{"compound": "ordered IrIn0.2Al0.8", "space_group": "P4/mmm", "method": "r2SCAN meta-GGA", "phonon-limited resistivity at 300 K [μΩ cm]": 7.0}